First-principles data

Compound, Case, Method, Remark, Quadrupole coupling constant e²qQ/h of ⁷⁵As [MHz], ∫(ρ↑ − ρ↓) dV over the atom's Voronoi cell [electrons]
gallium arsenide (GaAs), "As monovacancy, charge +2, spin 1/2, about C3v symmetry, nucleus: As with 4 Ga at 2.41 to 2.48 Å, 2.41 Å from the atom with the most spin, mean of 3 alike", PBEsol on HSE06 geometries, this charge is never the stable one, 35.2, 0.017